DFT results

With r2SCAN-L, we obtain for tetragonal NiTiCaAs2 (I-4m2, No. 119) a density of states within about 0.2 eV of the Fermi energy of 0.224 states/eV per atom. Calculations on tetragonal Co2ZrBSi (I4mm, No. 107) with DFT-PBEsol yield a density of states within about 0.2 eV of the Fermi energy of 0.523 states/eV per atom, a GH of 138.4 GPa, a polycrystalline Young's modulus (Hill) of 344.5 GPa, a C11 of 377.8 GPa, a C12 of 158.8 GPa and a C13 of 150.9 GPa. Calculations on Ca2Pd2Si (Immm) with DFT-r2SCAN (remark: doubtful) yield a density of states within about 0.2 eV of the Fermi energy of 0.450 states/eV per atom. With DFT-HSE06, we obtain for trigonal Nb2Ta2CN (P3m1, No. 156) (-1% (0001) biaxial strain) a density of states within about 0.2 eV of the Fermi energy of 0.317 states/eV per atom, an E_strained − E_unstrained of 4.497 meV/atom and an average in-plane stress (tensile positive) of -5.502 GPa. With DFT (LDA), we obtain for orthorhombic MoZr3Si2 (Fmm2, No. 42) a density of states within about 0.2 eV of the Fermi energy of 0.660 states/eV per atom. Calculations on hexagonal PdZrP (P-62m, No. 189) with r2SCAN+rVV10 yield a density of states within about 0.2 eV of the Fermi energy of 0.648 states/eV per atom. With MS2, we obtain for hexagonal Zn4YAl (P6/mmm, No. 191) a density of states within about 0.2 eV of the Fermi energy of 0.295 states/eV per atom. Calculations on cubic Co4NiCu (F-43m, No. 216) (fixed TiNiCo4 cell) with DFT-r2SCAN yield a density of states within about 0.2 eV of the Fermi energy of 0.894 states/eV per atom, a spin polarization ratio near the Fermi energy of -69.71 % and a maximum local spin moment of 2.025 Bohr magnetons. With DFT-PBEsol, we obtain for tetragonal ZnGaCu (P4/nmm, No. 129) a density of states within about 0.2 eV of the Fermi energy of 0.317 states/eV per atom, a polarization-averaged intraband plasma energy of 8.668 eV, a basal-plane Drude plasma energy ħω_p of 8.985 eV, a c-axis Drude plasma frequency of 7.995 eV, a direction-averaged resistivity scaling figure of merit (ρ0λ) of 7.967 10⁻¹⁶ Ω m² and an in-plane ρ0 × λ (⊥ c) of 7.484 10⁻¹⁶ Ω m². Calculations on orthorhombic InCuRhMg (Pmmm, No. 47) with mBEEF yield a density of states within about 0.2 eV of the Fermi energy of 0.428 states/eV per atom and a mean Fermi velocity ⟨vF⟩ of 6.135 10⁵ m/s. With DFT-HSE06, we obtain for cubic V3Ta (Fm-3m, No. 225) a density of states within about 0.2 eV of the Fermi energy of 1.314 states/eV per atom and a mean Fermi velocity ⟨vF⟩ of 4.742 10⁵ m/s. Calculations on SrAlF6 (Fm-3m) (+3.6% biaxial strain in the (001) plane, other dimensions held) with OFR2 yield a density of states within about 0.2 eV of the Fermi energy of 1.745 states/eV per atom, an E_strained − E_unstrained of 18.05 meV/atom and an average in-plane stress (tensile positive) of 4.091 GPa.